Computed values

At the HSE06+D3(BJ) level, a Sn-on-Ga substitution (Sn_Ga) (site 4 of 8) in Ga8Te3Se3S2 (space group Cm) (1/16 substitution) (remark: doubtful: it includes the strain energy of another functional's geometry) shows a ΔE_sub of 1.60 eV.

According to BEEF-vdW, Sc6C2Bi3(101) (space group I4/mmm) (13.0 Å thick film) has a density of electronic states g(E) within roughly 0.2 eV on either side of the Fermi level of 0.499 states/eV per atom.

At the r²SCAN+SOC level, an In-on-Ga substitution (In_Ga) (11-fold site) in YZnGa5 (space group P4/mmm) (1/20 substitution) (remark: doubtful: it includes the strain energy of another functional's geometry) shows a ΔE_sub of 0.12 eV.

According to r2SCAN, BeCdO2(110) (space group I-42d) (4.9 Å thick film) has an E_surf of 1.06 J m⁻².

According to r²SCAN+SOC, BaPtPdAl2(110) (space group Cmme) (6.7 Å thick film) (remark: doubtful: it includes the strain energy of another functional's geometry) has an E_surf of 0.88 J m⁻².

According to r2SCAN, Ru substituting for Mo in scheelite-type CaMoO4 (space group I41/a) (1 in 4) has a lattice constant a of 5.228 Å, a lattice parameter c of 11.42 Å, an average distance from the dopant site to its 4 nearest neighbors of 1.781 Å and a relative change in volume per atom of -0.080 %.

According to r2SCAN, a (110) film of VCoAs (about 8 Å thick (on the ordered crystal's own axes), with Ir for the outermost Co) has an E_vac − E_CBM of 4.76 eV.

According to r2SCAN, Ti substituting for Co in CsCl-type CoSi (space group Pm-3m) (6.25% Ti) (remark: doubtful) has a lattice constant a of 2.781 Å, an average distance from the dopant site to its 8 nearest neighbors of 2.460 Å and a relative change in volume per atom of 2.025 %.

According to HSE06, a neutral S interstitial in BaZnOS (space group Pca21) (32-atom cell, from the pure elements) (remark: doubtful: it includes the strain energy of another functional's geometry) has a formation enthalpy of 0.76 eV.

At the BEEF-vdW level, the neutral O self-interstitial (O_i) in Mn3WO6 (space group R-3) (supercell size: 40 atoms) (remark: not the ground state) shows a cell spin magnetic moment of 58 μB and a max. atomic spin moment m_s of 4.481 μB.

According to PBEsol, Ga substituting for Mn in MnCo2Ge (space group Fm-3m) (1 in 8) has a lattice constant a of 5.660 Å, an average distance from the dopant site to its 8 nearest neighbors of 2.440 Å and a relative change in volume per atom of 0.338 %.

At the MACE-MPA-0 (machine-learned potential) level, an O-on-N substitution (O_N) (site 2 of 2) in B5N4P (space group Imm2) (1/20 substitution) shows a ΔE_sub of -1.10 eV.